First-principles data

V3WMo3 (P2_1/m) / DFT (r2SCAN) / elastic tensor component C46: -15.7 GPa
Ca2PtO4 (Pbca) / DFT (r2SCAN) / number of 5d electrons per platinum atom in filled states: 7.6 / normalized first moment of the occupied Pt 5d projected density of states about the VBM: -3.83 eV / number of 2p electrons per oxygen atom in filled states: 5.1 / normalized first moment of the occupied O 2p projected density of states about the VBM: -2.87 eV
marcasite-type FeP2 / r²SCAN shifted to the HSE06 gap / RI (long-wavelength limit): 3.79 / electronic dielectric constant: 14.4 / refractive index at 589 nm: 4.39 / long-wavelength Δn: 0.209 / birefringence Δn at 589 nm: 0.716 / direct absorption onset at α = 1 μm⁻¹: 2.06 eV
Mn2Si4O11 (P-1) / hybrid DFT (HSE06) / computed bandgap: 3.82 eV
LaAuGa2 (Cmcm) / DFT (r2SCAN) / ε″ (interband, 0.5 eV): 23 / ε″ (interband, 0.75 eV): 26 / ε″ (interband, 1 eV): 58 / ε″ (interband, 1.25 eV): 39 / ε″ (interband, 1.5 eV): 28 / ε″ (interband, 2 eV): 28
Na2CrTiSe4 (P2/m) / DFT (r2SCAN) / magnetic polarization J: 0.28 T / DOS spin polarization at EF: 100 %
Y2RuAl (P4/mmm) / DFT (r2SCAN) / density of states at the Fermi energy: 0.47 per eV per atom
RbKPtC2 (P3m1) / DFT (r2SCAN) / electron effective mass in the ab plane: 0.88 m₀ / c-axis electron effective mass: 0.14 m₀
C2H7N4SBr (P-1) / r²SCAN+rVV10 / electron effective mass m*: 6.90 m₀
Sr2NiPt (Amm2) / DFT (r2SCAN) / L* value: 71 / redness (a*): 1 / CIE b*: -1 / C*ab: 2
Ag12ZnSn3 (P4/mmm) / DFT (r2SCAN) / real permittivity ε′ at 633 nm: -18 / imaginary part of the dielectric function at 633 nm: 6.7
C15H20O3 (P2_1) / r²SCAN+rVV10 / ΔE_hull: 170 meV atom⁻¹ / cohesion energy: 4.70 eV/atom / crystal density: 1.28 g cm⁻³
La3Al2Si4 (C2/m) / DFT (r2SCAN) / ε″ (interband, 3 eV): 18 / ε″ (interband, 5 eV): 8.9
BiScS2 (P1) / hybrid DFT (HSE06) / computed bandgap: 0.61 eV
Mg6Zn5In (P2/m) / DFT (r2SCAN) / Zn 3d contribution to N(EF) in states per eV per Zn atom: 0.005 / In 5s contribution to N(EF) in states per eV per In atom: 0.078 / In 5p contribution to N(EF) in states per eV per In atom: 0.45
Ca2PbSnTe4 (P4/mmm) / r²SCAN+rVV10 / cell volume per atom: 32.6 A^3/atom